Calculated properties

* TaI<sub>2</sub>BrF<sub>6</sub> [P1]: r2SCAN+D4 average volume per atom 23.3 A^3/atom
* KNO [P21/m]: r²SCAN average volume per atom 16.6 A^3/atom
* BaPd<sub>3</sub>Be<sub>2</sub> [P6/mmm]: r²SCAN average volume per atom 16.4 A^3/atom
* Pd<sub>3</sub>Sb [Cmcm]: r²SCAN average volume per atom 16.4 A^3/atom